Formula, Space group, System, Functional, Remark, Result
zircon (ZrSiO4), -, Li_{Zr} defect, HSE06, the host's gap may be too narrow, (+1/-1) defect level above the top of the valence band 1.15 eV; (+1/-1) defect level below the bottom of the conduction band 5.31 eV; (-1/-3) defect level above the top of the valence band 1.70 eV; (-1/-3) defect level below the bottom of the conduction band 4.76 eV
hydroxylated (-111) face of monoclinic-phase ZrO2 bearing 4.5 bridging OH groups per square nanometer, -, "C atom (bonded to 3 H and N; one of 6 alike) of intact adsorbed ZrCp(NMe2)3, surface concentration Γ = 0.75 nm⁻²", PBEsol ΔSCF on r2SCAN+rVV10 geometries, "its lab check passed, but had no case like this; partly dissociated, with a bond stretched by over 18%; a bond of the surface opens", "C 1s core ionization energy (relative to the vacuum level of the surface with no adsorbate, calibrated using one experimental peak) 289.63 eV"
zinc-blende InP, F-43m, "Ar migration by the interstitial mechanism, path: the lowest for long-range travel, charge 0", r²SCAN, a rival form or path lies close; this method missed its lab check, "migration volume (positive if pressure raises the barrier) 5.3 Å^3; strain derivative of the migration barrier for biaxial strain in the (001) plane (tensile positive), minimum over orientations -42 meV/%; dE_m/dε for in-plane biaxial strain, (001) plane (ε > 0 in tension, max. over orientations) -10 meV/%; min. dE_m/dε over orientations (uniaxial stress ∥ [110], tensile ε > 0) -57 meV/%; maximum strain derivative of the migration barrier over orientations, uniaxial stress along [110] (tensile strain positive) 28 meV/%"
Al(CH3CH(CH2)CH3)3 adsorbed on Al-terminated RuAl(100) precovered with 2.5 (Cp) per nm², -, 1.61 nm² cell, r2SCAN+rVV10//rev-vdW-DF2, the same calculation in rev-vdW-DF2 missed its lab check on clean surfaces, E_ad (negative = bound) -1.01 eV
pristine Co(0001), -, "surface Co atom (bonded to 9 Co, and to Cl and Ge of the adsorbate; 0.1 Å above the adsorbate-free surface's top heavy atom; one of 2 alike) beside reacted GeCl4 (split into Ge (on Co) and 4 × Cl (on Co)), surface concentration Γ = 1.19 nm⁻²", PBEsol ΔSCF on r2SCAN+rVV10 geometries, "its lab check passed, but had no case like this; other products may be lower; about the mean of a spin-split line", Co 2p3/2 BE shift from the substrate signal -0.20 eV
the reaction CH2NH* → CH2* + NH* on Si/Ti-terminated Ti5Si3(0001), -, -, r2SCAN+rVV10//rev-vdW-DF2, "the same calculation in rev-vdW-DF2 missed its lab check; run without spin, with rev-vdW-DF2's change with spin added; the program warned about an electronic state", E_a from the adsorbed reactant 0.83 eV; TS energy vs. gas-phase reactant -2.18 eV
amorphous Ga-Zn oxide (Ga:Zn = 5:1), -, "Ga atom (with a share of the trapped electrons; neighbours O at 1.90, 1.91, 1.94 and 2.24 Å; nearest metal Ga at 2.76 Å; 1.72 Å from the defect) at an O vacancy with one H 2.4 Å away (charge -1; as H on metal; the missing O was bonded to 3 Ga; the metals nearest to the vacant site are Ga at 1.5 Å, Ga at 1.7 Å, Ga at 2.1 Å, Ga at 3.1 Å and Zn at 3.4 Å)", HSE06 ΔSCF on r2SCAN geometries, "not checked against measurements; a learned potential made the glass; metals trap two of the electrons; without the cell's charged background, about 0.2 eV higher per unit of positive charge", "E_B(Ga 2p) − ⟨E_B(Ga 2p, defect-free film)⟩ -0.44 eV"
4H-silicon carbide, P63mc, "nearest-neighbor Al_{Si}–B_{C} pair, 4H polytype, charge +1, spin 1/2, on the hexagonal site of Si and the quasi-cubic site of C, about Cs symmetry, nucleus: Al with 3 C at 1.93 Å and 1 B at 2.38 Å, part of the defect, 2.38 Å from the atom with the most spin", HSE06, this charge is never the stable one; probably depends on the cell's size; the isotropic part lacks core polarization, ²⁷Al principal hyperfine constant A_ii (smallest in magnitude) -9.22 MHz; principal ²⁷Al hyperfine coupling of second-largest magnitude -11.1 MHz; ²⁷Al principal hyperfine constant A_ii (largest in magnitude) -12.4 MHz
SiF3N(CH3)2 adsorbed on Si-terminated Mo5Si3(110), -, -, RPBE//rev-vdW-DF2, the same calculation in rev-vdW-DF2 missed its lab check, "E_ad (negative = bound) 0.22 eV; formation energy w.r.t. CH4(g), NH3(g), SiH4(g), HF(g) and H2(g) -1.43 eV"
elementary step HfF2* + H* → HfF* + HF* on Hf/N-terminated HfN(100), -, -, optB88-vdW//rev-vdW-DF2, "the same calculation in rev-vdW-DF2 missed its lab check; freeing the products takes more than this barrier; the path's real top is probably higher; only an estimate, as no saddle converged; a reactant or product has no intact minimum", energy barrier measured from the isolated adsorbed reactants 3.22 eV
"breakup of surface-bound CH2N into an adsorbed HCN fragment and one hydrogen adatom on the scandium/silicon-terminated (010) face of ScSi (c the shortest axis, b the longest)", -, -, harmonic transition-state theory on RPBE//rev-vdW-DF2, -, "decadic logarithm of the forward rate coefficient in s⁻¹ at 200 °C 4.9; decadic logarithm of the forward rate coefficient in s⁻¹ at 300 °C 6.3; decadic logarithm of the forward rate coefficient in s⁻¹ at 400 °C 7.2; log10 of the reverse rate coefficient in s⁻¹ per surface site at 300 °C, for unit coverages of the reacting species 6.8"
niobium nitride (NbN), Fm-3m, "pulled along [111] under a steady isostatic pressure of 8 GPa, otherwise free to deform, stress and strain zeroed after pressurization", RPBE, "not checked against measurements; in r2SCAN the structure is unstable, or nearly so, even before it's strained; another distortion may set in much earlier; earlier instabilities weren't tested", "ideal tensile strength (ITS, first local maximum in true stress) 99.6 GPa; engineering tensile strain at peak stress 52.5 %"
a single Hf adatom at an A step (with a square microfacet) of Ni(111), -, -, RPBE, -, first-neighbour Ni distance at the step foot 2.45 Å; q_B at the foot of the step 1.25 e; magnitude of the Hirshfeld-partitioned spin moment at the step foot 0.23 μ_B
AlNTi2, P63/mmc, Cl bound to the Al vacancy, RPBE on rescaled r2SCAN geometries, not checked against measurements, log10 of the vacancy concentration per host atom required to trap 50% of the Cl at 100 °C -49.3; log10 of the vacancy concentration per host atom required to trap 50% of the Cl at 400 °C -27.8; log10 of the vacancy concentration per host atom required to trap 50% of the Cl at 800 °C -17.9
magnesium oxide (MgO), Fm-3m, "nearest-neighbor Ga_{Mg}–Ga_{Mg} pair, charge +1, spin 1/2, about C2v symmetry, nucleus: O with 5 Mg at 2.08 to 2.12 Å and 1 Ga at 2.16 Å, 2.16 Å from the atom with the most spin, mean of 2 alike", r2SCAN on HSE06 geometries, this charge is never the stable one, ¹⁷O quadrupole coupling constant -1.40 MHz; Voronoi spin population of the atom 0.073 electrons
α-Al2O3, R-3c, "N on O's site, net spin 1 μB at charge +2 and 0 μB at charge +1", HISS, the spin is unsure, "ΔQ (+2/+1) 1.75 amu^½ Å; max. atomic displacement, +2/+1 0.27 Å"